Computed values

excess Sc atom in non-crystalline Al<sub>2</sub>O<sub>3</sub>, net charge +1, mean of per-cell minimum-energy sites / r²SCAN (remark: this method missed its lab check; a learned potential made the glass; charge or spin leaves the guest in some cells) / distance from Sc to its nearest atom: 2.03 Å
one nitrogen atom introduced into the amorphous Ru<sub>50</sub>Ta<sub>50</sub> structure, in one cell, at the highest saddle of the easiest endless path, with nearby atoms Ru 2.02, Ta 2.03, Ru 2.06, Ta 2.12, Ta 2.21, Ta 2.57 Å away, without zero-point energy / PBEsol on rescaled r2SCAN geometries (remark: not checked against measurements; for H in metallic glasses such barriers are mostly above the measured ones; a learned potential made the glass) / activation energy of permeation (per atom, from N2 gas): -0.35 eV / activation energy of diffusion: 1.66 eV
amorphous InGaZnO4 (cooled at 3 K/ps), O atom (neighbours Ga at 1.81 Å (which has 4 O), Ga at 1.84 Å (4 O), Zn at 1.92 Å (4 O)), defect-free, quenched sample 4 / HSE06 ΔSCF on r2SCAN geometries (remark: not checked against measurements; a learned potential made the glass) / core-level O 1s binding-energy shift (relative to its element's mean in the defect-free film): 0.12 eV
YIr3B2 (P6/mmm), r2SCAN structure / r2SCAN + SOC + Boltzmann transport with a constant mean free path (remark: the same calculation in r2SCAN missed its lab check; so anisotropic that a polycrystal's value can lie far from the mean) / ordinary weak-field Hall coefficient at 295 K (negative if electron-like) (field along a): 1.50 ×10⁻¹⁰ m³/C / ordinary weak-field Hall coefficient at 295 K (negative if electron-like) (field along c): -0.772 ×10⁻¹⁰ m³/C / ordinary weak-field Hall coefficient at 295 K (negative if electron-like) (averaged over directions): 0.744 ×10⁻¹⁰ m³/C
aqueous cleavage of the Ti-N bond of Ti(OH)3-NHTi(OH)3 (a cluster model of the oxidised surface of a nitride of Ti) by oxalic acid, explicit solvation by 3 further H2O, 1 mol dm⁻³ etchant, mechanism in which the metal first coordinates the new ligand / PBE0-D3(BJ)/SMD//B3LYP-D4 (remark: this method missed its lab check; no saddle was found, so a constrained structure stands in for it; includes the metal's uptake of water; the metal may hold too few waters; forms with a further bridge, which can be much lower, were left out) / Gibbs energy of the third transition state relative to the separated reactants (Ti-N breaks, 25 °C): -25.9 kJ/mol
gas-phase dissociative electron attachment e⁻ + HfMeCl3 → HfCl3 + CH3⁻ / B2GP-PLYP-D3(BJ)//ωB97X-D3(BJ) (remark: not checked against measurements) / thermochemical threshold energy at 0 K: 3.40 eV
dicobalt hexacarbonyl tert-butylacetylene adsorbed on bare W(110), undissociated, 0.67 molecules/nm² / r2SCAN+rVV10 (remark: this method missed its lab check; partly dissociated, with a bond stretched by over 18%) / adsorption energy (negative if bound): -8.56 eV
wurtzite AlN (P63mc), interstitial Al, charge +1, Cs symmetry, local vibrational mode: the only one, mostly of atoms other than the defect's Al / RPBE at r2SCAN's lattice (remark: may lie within the host's longitudinal optical band) / harmonic wavenumber (72-site cell): 883 cm-1
amorphous Al2O3 with 7.2 OH per nm², full inhibitor layer of butylphosphonic acid (bound by BuPO3H2 + OH* → PC4H10O3* + H2O), 1.11 nm² cell, 5.4 molecules per nm² / rev-vdW-DF2//r2SCAN+rVV10 (remark: r2SCAN+rVV10 missed its lab check on layers' densities and losses; one patch of a glass that a learned potential made; the slab has a lower form) / mean reaction energy per molecule: -1.05 eV / reaction energy of putting back the most weakly held molecule: -0.95 eV
TiBr<sub>3</sub>(a) → TiBr<sub>2</sub>(a) + Br(a) on TiN(100)-N/Ti / rev-vdW-DF2 (remark: this method missed its lab check) / activation barrier from the adsorbed reactant: 0.73 eV
free pair of neutral oxygen and rhodium atoms, lowest electronic state found, classical scattering, repulsive part of the potential, vs. center-of-mass energy / scalar-relativistic PBE0 (remark: not checked against measurements) / momentum-transfer cross section (at 100 eV): 2.51 Å² / momentum-transfer cross section (at 300 eV): 1.56 Å² / momentum-transfer cross section (at 1000 eV): 0.816 Å² / momentum-transfer cross section (at 3000 eV): 0.373 Å²
N<sub>2</sub>OSi<sub>2</sub> (Cmc2<sub>1</sub>), substitutional La on the Si site (La<sub>Si</sub>), Δμ<sub>i</sub> = 0 for all elements, relative to the elemental phases / HSE (remark: a hybrid suits this metal reservoir poorly; not checked against measurements) / formation energy with Fermi level in mid gap: 2.74 eV / most stable charge with Fermi level in mid gap: -1 e / formation energy with Fermi level at valence band top (charge 0): 4.13 eV / formation energy with Fermi level at valence band top (charge -1): 6.03 eV / formation energy with Fermi level at valence band top (charge -3): 18.29 eV
hydroxylated m-HfO<sub>2</sub>(-111) surface (OH coverage: 2.3 nm⁻² terminal, 2.3 nm⁻² bridging), band of the torsion of CH3 bonded to N (mixed with the torsion of CH3 bonded to Si; the lower in wavenumber of 2 such; one mode per cell) at the reacting site after the step O-H* + SiMe2(NMe2)2 → O-SiMe2(NMe2)* + HNMe2, slab model with a cell area of 1.3 nm² / GGA-PBEsol (remark: not checked against measurements; the product may have lower forms) / infrared intensity (per cell, field normal to the surface): 0.2 km/mol
Mo in place of one Zr atom 1.1 Å below the Si-terminated ZrSi2(021) surface, axes c < a < b / r2SCAN+rVV10 on rescaled rev-vdW-DF2 geometries (remark: the same calculation in rev-vdW-DF2 missed its lab check on pure metals) / substitution energy (Mo taken from solid Mo, Zr returned to solid Zr): 1.38 eV / segregation energy (from the like site 4.6 Å deep, negative if this site is favored): -0.62 eV
BuNH2 adsorbed on 4H-SiC(0001), with one OH on each top Si atom, undissociated, 1.02 molecules/nm² / r2SCAN+rVV10 (remark: an idealized termination) / shortest hydrogen bond (O-H···N, from the surface's H to the acceptor): 1.55 Å
AlH2I adsorbed on Al/Rh-terminated RhAl(110) / r2SCAN+rVV10//rev-vdW-DF2 (remark: the same calculation in rev-vdW-DF2 missed its lab check; a bond is so stretched that an adsorbate may be little more than its pieces; some starts fell apart, so it may be short-lived) / adsorption energy (negative if bound): -3.69 eV / formation energy (against Al(s), HI(g) and H2(g)): -3.68 eV